With r2SCAN+rVV10, we obtain for In5IBr4 in C2/m a Bader volume averaged over In sites of 28.9 Å^3, a Bader volume averaged over I sites of 47.2 Å^3 and a Bader volume averaged over Br sites of 35.7 Å^3.

With DFT (r2SCAN), we obtain for Ga4Ni4Eu3 in I-43m a Bader volume averaged over Eu sites of 20.2 Å^3, a Bader volume averaged over Ni sites of 15.4 Å^3 and a Bader volume averaged over Ga sites of 20.3 Å^3.

With DFT (r2SCAN), we obtain for KBeCrS3 in Cmcm a Bader volume averaged over K sites of 20.4 Å^3, a Bader volume averaged over Be sites of 2.0 Å^3, a Bader volume averaged over Cr sites of 9.7 Å^3 and a Bader volume averaged over S sites of 28.3 Å^3.

With DFT (r2SCAN), we obtain for AlGa2Pt4Y in R-3m a Bader volume averaged over Y sites of 14.9 Å^3, a Bader volume averaged over Pt sites of 22.6 Å^3, a Bader volume averaged over Ga sites of 12.5 Å^3 and a Bader volume averaged over Al sites of 4.4 Å^3.

Calculations on CaRh3Sn6 in Cmcm with DFT (r2SCAN) yield a Bader volume averaged over Ca sites of 16.2 Å^3, a Bader volume averaged over Rh sites of 19.1 Å^3 and a Bader volume averaged over Sn sites of 25.3 Å^3.

With r2SCAN+rVV10, we obtain for CsRb2AlS3 in C2/m a Bader volume averaged over Cs sites of 39.3 Å^3, a Bader volume averaged over Rb sites of 28.9 Å^3, a Bader volume averaged over Al sites of 5.3 Å^3 and a Bader volume averaged over S sites of 38.9 Å^3.

Calculations on C7H5I2O2Re in C2/m with r2SCAN+rVV10 yield a Bader volume averaged over Re sites of 15.1 Å^3, a Bader volume averaged over H sites of 6.2 Å^3, a Bader volume averaged over C sites of 10.3 Å^3, a Bader volume averaged over O sites of 20.7 Å^3 and a Bader volume averaged over I sites of 47.2 Å^3.

Calculations on GaIrRhNb in I-4m2 with DFT (r2SCAN) yield a Bader volume averaged over Nb sites of 12.2 Å^3, a Bader volume averaged over Rh sites of 16.2 Å^3, a Bader volume averaged over Ir sites of 19.1 Å^3 and a Bader volume averaged over Ga sites of 12.0 Å^3.

Calculations on SrCa3Mg in Pm-3m with DFT (r2SCAN) yield a Bader volume averaged over Sr sites of 31.3 Å^3, a Bader volume averaged over Ca sites of 31.1 Å^3 and a Bader volume averaged over Mg sites of 80.9 Å^3.

Calculations on La4NS3Cl3 in P6_3mc with DFT (r2SCAN) yield a Bader volume averaged over La sites of 20.7 Å^3, a Bader volume averaged over N sites of 14.5 Å^3, a Bader volume averaged over S sites of 28.1 Å^3 and a Bader volume averaged over Cl sites of 29.9 Å^3.

Calculations on Ca6Si6O19H2 xonotlite in P-1 with DFT (r2SCAN) yield a Bader volume averaged over Ca sites of 12.3 Å^3, a Bader volume averaged over H sites of 2.7 Å^3, a Bader volume averaged over Si sites of 2.8 Å^3 and a Bader volume averaged over O sites of 17.8 Å^3.

Calculations on CeCm4O10 in I4/mmm with DFT (r2SCAN) yield a Bader volume averaged over Ce sites of 14.9 Å^3, an average Bader volume of Cm of 15.0 Å^3 and a Bader volume averaged over O sites of 12.4 Å^3.

Calculations on C6H12ClCuNO5 in Cc with r2SCAN+rVV10 yield a Bader volume averaged over N sites of 9.5 Å^3, a Bader volume averaged over H sites of 4.4 Å^3, a Bader volume averaged over Cu sites of 10.4 Å^3, a Bader volume averaged over C sites of 6.5 Å^3, a Bader volume averaged over O sites of 15.0 Å^3 and a Bader volume averaged over Cl sites of 30.6 Å^3.

With DFT (r2SCAN), we obtain for RbGeON in Pca2_1 a Bader volume averaged over Rb sites of 24.0 Å^3, a Bader volume averaged over Ge sites of 8.7 Å^3, a Bader volume averaged over O sites of 16.9 Å^3 and a Bader volume averaged over N sites of 15.2 Å^3.

Calculations on NiMg30CaO32 in P4/mmm with r2SCAN+U yield a Bader volume averaged over Ca sites of 9.8 Å^3, a Bader volume averaged over Mg sites of 4.5 Å^3, a Bader volume averaged over Ni sites of 8.7 Å^3 and a Bader volume averaged over O sites of 14.1 Å^3.

With DFT (r2SCAN), we obtain for MoIn6O12 in R-3 a Bader volume averaged over In sites of 11.8 Å^3, a Bader volume averaged over Mo sites of 8.5 Å^3 and a Bader volume averaged over O sites of 12.8 Å^3.